Simulation summary

Q: What does r²SCAN give for trigonal intermetallic V2W4Mo3 [P-3m1]?
A: The elongation of the equilibrium crystal habit is 1.03, the flatness of the Wulff construction is 1, the dominant facet family's share of the equilibrium crystal shape (ECS) area is 33 %, the ⟨γ⟩_Wulff is 3.42 J/m2, the E_f of a 5 nm nanoparticle is 0.322 eV atom⁻¹ and the sphericity of the equilibrium crystal shape is 0.96.

Q: What does r²SCAN+rVV10 give for CrB-type LaGa [Cmcm]?
A: The elongation of the equilibrium crystal habit is 1.07, the flatness of the Wulff construction is 1.356, the dominant facet family's share of the equilibrium crystal shape (ECS) area is 42 %, the ⟨γ⟩_Wulff is 0.92 J/m2, the E_f of a 5 nm nanoparticle is -0.472 eV atom⁻¹ and the sphericity of the equilibrium crystal shape is 0.89.

Task: estimate the r²SCAN result for hexagonal gadolinium yttrium oxide (GdYO2) [P63/mmc] (remark: with most of the surface rearranged).
Answer: elongation of the equilibrium crystal habit 1.43, flatness of the Wulff construction 1, ⟨γ⟩_Wulff 0.902 J/m2, E_f of a 5 nm nanoparticle -2.963 eV atom⁻¹ and sphericity of the equilibrium crystal shape 0.93

Task: estimate the rev-vdW-DF2 result for nevskite (bismuth monoselenide) [P-3m1].
Answer: elongation of the equilibrium crystal habit 1, flatness of the Wulff construction 2.94, dominant facet family's share of the equilibrium crystal shape (ECS) area 58 %, ⟨γ⟩_Wulff 0.31 J/m2, E_f of a 5 nm nanoparticle -0.225 eV atom⁻¹ and sphericity of the equilibrium crystal shape 0.76

Task: estimate the r²SCAN result for chalcopyrite BeSiAs2 [I-42d].
Answer: elongation of the equilibrium crystal habit 1.02, flatness of the Wulff construction 1, dominant facet family's share of the equilibrium crystal shape (ECS) area 46 %, ⟨γ⟩_Wulff 1.049 J/m2, E_f of a 5 nm nanoparticle -0.136 eV atom⁻¹ and sphericity of the equilibrium crystal shape 0.94

Q: What does r²SCAN give for triclinic silver zirconium fluoride (Ag3Zr2F14) [P-1]?
A: The elongation of the equilibrium crystal habit is 1.137, the flatness of the Wulff construction is 1.22, the dominant facet family's share of the equilibrium crystal shape (ECS) area is 25 %, the ⟨γ⟩_Wulff is 0.42 J/m2, the E_f of a 5 nm nanoparticle is -2.679 eV atom⁻¹ and the sphericity of the equilibrium crystal shape is 0.88.

Q: What does r²SCAN give for tetragonal intermetallic Rh5In7 [I4mm]?
A: The elongation of the equilibrium crystal habit is 1.02, the flatness of the Wulff construction is 1, the ⟨γ⟩_Wulff is 1.16 J/m2, the E_f of a 5 nm nanoparticle is -0.207 eV atom⁻¹ and the sphericity of the equilibrium crystal shape is 0.96.

Q: What does r²SCAN give for orthorhombic nickel titanium oxide (NiTi2O5) [Cmcm]?
A: The elongation of the equilibrium crystal habit is 1.04, the flatness of the Wulff construction is 1.16, the dominant facet family's share of the equilibrium crystal shape (ECS) area is 46 %, the ⟨γ⟩_Wulff is 0.851 J/m2, the E_f of a 5 nm nanoparticle is -2.679 eV atom⁻¹ and the sphericity of the equilibrium crystal shape is 0.87.

Q: What does r²SCAN+rVV10 give for BaSi2-type strontium digermanide?
A: The elongation of the equilibrium crystal habit is 1.018, the flatness of the Wulff construction is 1, the dominant facet family's share of the equilibrium crystal shape (ECS) area is 24 %, the ⟨γ⟩_Wulff is 0.68 J/m2, the E_f of a 5 nm nanoparticle is -0.428 eV atom⁻¹ and the sphericity of the equilibrium crystal shape is 0.96.

Q: What does r²SCAN give for tetragonal hafnium silicide (Hf3Si2) [P4/mbm]?
A: The elongation of the equilibrium crystal habit is 1, the flatness of the Wulff construction is 1.02, the dominant facet family's share of the equilibrium crystal shape (ECS) area is 42 %, the ⟨γ⟩_Wulff is 2.19 J/m2, the E_f of a 5 nm nanoparticle is -0.539 eV atom⁻¹ and the sphericity of the equilibrium crystal shape is 0.96.

Q: What does r²SCAN give for η-carbide-type Ti4Cu2O?
A: The elongation of the equilibrium crystal habit is 1, the flatness of the Wulff construction is 1, the ⟨γ⟩_Wulff is 2.166 J/m2, the E_f of a 5 nm nanoparticle is -0.752 eV atom⁻¹ and the sphericity of the equilibrium crystal shape is 0.98.

Q: What does r²SCAN give for cubic intermetallic FeCo7 [Fm-3m]?
A: The elongation of the equilibrium crystal habit is 1, the flatness of the Wulff construction is 1, the ⟨γ⟩_Wulff is 2.584 J/m2, the E_f of a 5 nm nanoparticle is 0.207 eV atom⁻¹ and the sphericity of the equilibrium crystal shape is 0.97.

Task: estimate the r²SCAN result for tetragonal niobium telluride (Nb2Te) [P4/nmm].
Answer: elongation of the equilibrium crystal habit 1, flatness of the Wulff construction 11.35, dominant facet family's share of the equilibrium crystal shape (ECS) area 85 % and sphericity of the equilibrium crystal shape 0.42

Task: estimate the r²SCAN+rVV10 result for Ca3AsP [P21/c].
Answer: elongation of the equilibrium crystal habit 1.165, flatness of the Wulff construction 1.1, dominant facet family's share of the equilibrium crystal shape (ECS) area 28 %, ⟨γ⟩_Wulff 0.79 J/m2, E_f of a 5 nm nanoparticle -1.154 eV atom⁻¹ and sphericity of the equilibrium crystal shape 0.94

Q: What does r²SCAN+rVV10 give for tetragonal beryllium cadmium tin arsenide (BeCdSn2As4) [I-42m]?
A: The elongation of the equilibrium crystal habit is 1, the flatness of the Wulff construction is 1.07, the dominant facet family's share of the equilibrium crystal shape (ECS) area is 47 %, the ⟨γ⟩_Wulff is 0.84 J/m2, the E_f of a 5 nm nanoparticle is -0.045 eV atom⁻¹ and the sphericity of the equilibrium crystal shape is 0.96.

Q: What does r²SCAN give for orthorhombic intermetallic Sc2Mg3Tl3 [Pmmm]?
A: The elongation of the equilibrium crystal habit is 1.04, the flatness of the Wulff construction is 1.056, the ⟨γ⟩_Wulff is 0.90 J/m2, the E_f of a 5 nm nanoparticle is -0.060 eV atom⁻¹ and the sphericity of the equilibrium crystal shape is 0.93.

Task: estimate the r²SCAN+rVV10 result for rhombohedral chromium titanium telluride (Cr3TiTe8) [R-3m].
Answer: elongation of the equilibrium crystal habit 1, flatness of the Wulff construction 2.91, dominant facet family's share of the equilibrium crystal shape (ECS) area 56 %, ⟨γ⟩_Wulff 0.38 J/m2, E_f of a 5 nm nanoparticle -0.365 eV atom⁻¹ and sphericity of the equilibrium crystal shape 0.77

Task: estimate the r²SCAN+rVV10 result for orthorhombic barium hafnium nitride (Ba7HfN6) [Pbcn].
Answer: elongation of the equilibrium crystal habit 1.03, dominant facet family's share of the equilibrium crystal shape (ECS) area 49 %, ⟨γ⟩_Wulff 0.75 J/m2 and E_f of a 5 nm nanoparticle -0.802 eV atom⁻¹

Task: estimate the r²SCAN result for rhombohedral strontium indium chromium oxide (Sr3InCrO6) [R-3c].
Answer: elongation of the equilibrium crystal habit 1.17, flatness of the Wulff construction 1, dominant facet family's share of the equilibrium crystal shape (ECS) area 48 %, ⟨γ⟩_Wulff 1.157 J/m2, E_f of a 5 nm nanoparticle -2.560 eV atom⁻¹ and sphericity of the equilibrium crystal shape 0.94

Q: What does r²SCAN give for monoclinic strontium vanadium oxide (Sr4V4O11) [Pm] (remark: with most of the surface rearranged)?
A: The elongation of the equilibrium crystal habit is 1.02, the flatness of the Wulff construction is 1.13, the dominant facet family's share of the equilibrium crystal shape (ECS) area is 22 %, the ⟨γ⟩_Wulff is 1.017 J/m2 and the E_f of a 5 nm nanoparticle is -2.846 eV atom⁻¹.

Q: What does rev-vdW-DF2 give for rhombohedral neodymium rhodium bromide (NdRhBr) [R-3m]?
A: The elongation of the equilibrium crystal habit is 1, the flatness of the Wulff construction is 9.12, the dominant facet family's share of the equilibrium crystal shape (ECS) area is 82 %, the ⟨γ⟩_Wulff is 0.26 J/m2 and the sphericity of the equilibrium crystal shape is 0.47.

Q: What does r²SCAN give for Ti5Ga2C3 [R-3m]?
A: The elongation of the equilibrium crystal habit is 1.13, the flatness of the Wulff construction is 1, the dominant facet family's share of the equilibrium crystal shape (ECS) area is 42 %, the ⟨γ⟩_Wulff is 2.17 J/m2, the E_f of a 5 nm nanoparticle is -0.664 eV atom⁻¹ and the sphericity of the equilibrium crystal shape is 0.91.

Q: What does r²SCAN give for SrPt3Ag2 [P6/mmm]?
A: The elongation of the equilibrium crystal habit is 1.05, the flatness of the Wulff construction is 1, the dominant facet family's share of the equilibrium crystal shape (ECS) area is 31 %, the ⟨γ⟩_Wulff is 1.25 J/m2, the E_f of a 5 nm nanoparticle is -0.280 eV atom⁻¹ and the sphericity of the equilibrium crystal shape is 0.97.

Task: estimate the r²SCAN+rVV10 result for orthorhombic intermetallic YPdSn [Pnma].
Answer: elongation of the equilibrium crystal habit 1.01, flatness of the Wulff construction 1.127, dominant facet family's share of the equilibrium crystal shape (ECS) area 28 %, ⟨γ⟩_Wulff 1.39 J/m2, E_f of a 5 nm nanoparticle -0.772 eV atom⁻¹ and sphericity of the equilibrium crystal shape 0.95

Task: estimate the r²SCAN+rVV10 result for perovskite-type EuRh3B.
Answer: elongation of the equilibrium crystal habit 1, flatness of the Wulff construction 1, dominant facet family's share of the equilibrium crystal shape (ECS) area 27 %, ⟨γ⟩_Wulff 2.213 J/m2, E_f of a 5 nm nanoparticle -0.285 eV atom⁻¹ and sphericity of the equilibrium crystal shape 0.98

Task: estimate the r²SCAN+rVV10 result for La2CuTe4 [P21] (remark: with most of the surface rearranged).
Answer: elongation of the equilibrium crystal habit 1.05, flatness of the Wulff construction 1.27, dominant facet family's share of the equilibrium crystal shape (ECS) area 20 %, ⟨γ⟩_Wulff 0.61 J/m2, E_f of a 5 nm nanoparticle -1.221 eV atom⁻¹ and sphericity of the equilibrium crystal shape 0.94

Q: What does r²SCAN give for cubic trinickel silicide [Pm-3m]?
A: The elongation of the equilibrium crystal habit is 1, the flatness of the Wulff construction is 1, the dominant facet family's share of the equilibrium crystal shape (ECS) area is 52 %, the ⟨γ⟩_Wulff is 2.33 J/m2, the E_f of a 5 nm nanoparticle is -0.246 eV atom⁻¹ and the sphericity of the equilibrium crystal shape is 0.95.

Task: estimate the r²SCAN+rVV10 result for tetragonal intermetallic ZnSnBi2 [I-42d] (remark: with most of the surface rearranged).
Answer: elongation of the equilibrium crystal habit 1.04, flatness of the Wulff construction 1, dominant facet family's share of the equilibrium crystal shape (ECS) area 51 %, ⟨γ⟩_Wulff 0.525 J/m2, E_f of a 5 nm nanoparticle 0.214 eV atom⁻¹ and sphericity of the equilibrium crystal shape 0.97

Task: estimate the r²SCAN+rVV10 result for tetragonal lead zirconium oxide (PbZr2O2) [I4/mmm].
Answer: elongation of the equilibrium crystal habit 1, flatness of the Wulff construction 1.11, dominant facet family's share of the equilibrium crystal shape (ECS) area 35 %, ⟨γ⟩_Wulff 1.252 J/m2, E_f of a 5 nm nanoparticle -2.170 eV atom⁻¹ and sphericity of the equilibrium crystal shape 0.94

Q: What does r²SCAN give for tetragonal double perovskite Sr2GaSbO6?
A: The elongation of the equilibrium crystal habit is 1, the flatness of the Wulff construction is 1, the ⟨γ⟩_Wulff is 1.36 J/m2, the E_f of a 5 nm nanoparticle is -2.341 eV atom⁻¹ and the sphericity of the equilibrium crystal shape is 0.96.

Task: estimate the r²SCAN+rVV10 result for In3GaTe4 [I-42m].
Answer: elongation of the equilibrium crystal habit 1.87, flatness of the Wulff construction 1, dominant facet family's share of the equilibrium crystal shape (ECS) area 34 %, ⟨γ⟩_Wulff 0.346 J/m2, E_f of a 5 nm nanoparticle -0.269 eV atom⁻¹ and sphericity of the equilibrium crystal shape 0.92

Q: What does r²SCAN+rVV10 give for tetragonal silver zinc indium telluride (AgZn2InTe4) [I-42m]?
A: The elongation of the equilibrium crystal habit is 1, the flatness of the Wulff construction is 1.01, the dominant facet family's share of the equilibrium crystal shape (ECS) area is 58 %, the ⟨γ⟩_Wulff is 0.42 J/m2, the E_f of a 5 nm nanoparticle is -0.315 eV atom⁻¹ and the sphericity of the equilibrium crystal shape is 0.92.